First-principles data

With sX-LDA, we obtain for the (0001) surface of Mg3La [P63/mmc] (10.5 Å film) a computed band gap of 0.00 eV. In experiments on bulk Mg3La (Fm-3m), the band gap is 0 eV (a metal, no gap).

With DFT (LDA), we obtain for ordered Mg0.5Cd0.5Te [C2/m] a computed band gap of 0.00 eV.

With DFT-HSE06, we obtain for the (110) surface of La4As2TeS [Imma] (6.1 Å film) a computed band gap of 0.00 eV.

Calculations on a (110) slab of Au3Sn2Bi2 [C2/m] (film thickness 12.1 Å) with r2SCAN+SOC yield a computed band gap of 0.00 eV.

Calculations on a (001) slab of RuAsTe [P21/c] (film thickness 11.7 Å) with rSCAN yield a computed band gap of 0.00 eV.

With N12-SX, we obtain for the (11-20) surface of Ca2Cu2PAs [P-6m2] (8.1 Å film) a computed band gap of 1.42 eV.

With DFT (LDA), we obtain for a sheet of BiScTe3 [R3m] (2 layers) (remark: doubtful: the gap is so narrow that the bands may be crossed or inverted) a computed band gap of 0.13 eV.

With SCAN, we obtain for CdSnO3 (cadmium metastannate) [P21/m] a computed band gap of 1.31 eV. Experimentally, CdSnO3 (perovskite) has a band gap of 3.0 eV.